Computed values

r2SCAN+rVV10 run on LiIn2S3Br (space group R-3m) finished: density = 4.31 g/cm³, energy above competing phases = 33 meV/atom, cohesive energy = 3.52 eV/atom
the study of adsorption in BEEF-vdW (on RPBE's structures) run on PdSiSe3 (space group C2/m), (100) face, slab: large finished: spread of the adsorption energy of O over BEEF-vdW's ensemble = 0.22 eV, spread of the adsorption energy of CO over BEEF-vdW's ensemble = 0.18 eV, spread of the adsorption energy of O less that of CO over BEEF-vdW's ensemble = 0.20 eV
HSE06 run on stannite Cu2ZnGeSe4 (space group I-42m) finished: net moment = 0.0 μB per atom
HSE06 run on La2Ti2SiO9 (space group C2/m) finished: computed band gap = 4.2 eV
r2SCAN+rVV10 run on Ba2Ca3Mg2 (space group I4/mmm) finished: density = 2.51 g/cm³, energy above competing phases = 25 meV/atom, cohesive energy = 2.14 eV/atom, states at Fermi level = 0.87 per eV per atom
r2SCAN+rVV10 run on SiBr2Cl2 (space group C2/c), (30-2) face finished: surface energy = 0.1 J/m²
HSE06 run on Hg8Cd7NbTe8Se8 (space group P1) finished: computed band gap = 0.0 eV
r2SCAN+rVV10 run on CuZn2AlSe4 (space group I-42m), (001) surface finished: surface energy = 0.7 J/m²
HSE06 run on VIn31P32 (space group P-43m) finished: computed band gap = 1.6 eV
r²SCAN run on SrCo2O4 (space group P2_1/m) finished: bulk modulus = 170 GPa
HSE06+D3 run on Tm2S3 (space group Pnma) (remark: 4f levels left out) finished: computed least direct gap = 1.22 eV, computed band gap with spin-orbit coupling = 1.19 eV [experiment: Tm2S3 (cubic): band gap 2.43 eV]
r2SCAN+rVV10 run on Cs2PSe5 (space group P-1) finished: shear modulus = 7 GPa, Young's modulus = 18 GPa
r²SCAN run on alpha-Bi2O3 (space group P2_1/c) finished: density = 9.27 g/cm³, energy above competing phases = -44 meV/atom, cohesive energy = 3.90 eV/atom [experiment: density 9.37 g/cm³ (bismite), cohesive energy 1735.6 kJ/mol (298 K, enthalpy of atomisation at 298.15 K)]
HSE06 run on Cu12AuO4(PO4)3 (space group Cm) finished: computed least direct gap = 0.39 eV
r2SCAN+rVV10 run on Cs5P2I (space group I4/mcm), (114) face (remark: perhaps lowered by a distortion) finished: surface energy = 0.3 J/m²
r²SCAN run on Zn2Ge3O8 (space group P4_332) finished: net moment = 0.0 μB per atom
r²SCAN run on Lu2CBi (space group P6_3/mmc) finished: density = 11.34 g/cm³, energy above competing phases = -34 meV/atom, cohesive energy = 5.39 eV/atom, states at Fermi level = 0.23 per eV per atom
r2SCAN+rVV10 run on CaAgZn (space group C2/m) finished: density = 5.51 g/cm³, energy above competing phases = 2 meV/atom, cohesive energy = 2.64 eV/atom, states at Fermi level = 0.53 per eV per atom
r2SCAN+rVV10 run on Ca3Ti2O7 (space group I4/mmm) finished: density = 3.82 g/cm³, energy above competing phases = 48 meV/atom, cohesive energy = 6.46 eV/atom [experiment: Ca3Ti2O7 (Cmc21): density 3.75 g/cm³ (annealed at 1200 C)]
r²SCAN run on Fe14ZnGe (space group Cmmm) finished: energy of formation = 0.0 eV per atom
G₀W₀@r2SCAN (with r2SCAN's spin-orbit coupling added) run on NaLuTi2O6 (space group Pmn21) finished: computed least direct gap by G0W0 with spin-orbit coupling = 4.40 eV, computed excess of the least direct gap over the band gap by G0W0 with spin-orbit coupling = 0.02 eV
r²SCAN run on Sr3Sn2O7 (space group I4/mmm) finished: energy of formation = -2.6 eV per atom
r²SCAN run on Sr2Sc2(B2O5)(BO3)2 (space group P-1) finished: shear modulus = 53 GPa, Young's modulus = 137 GPa
r2SCAN+U run on CaFe2O4 (space group Cmcm) finished: net moment = 0.0 μB per atom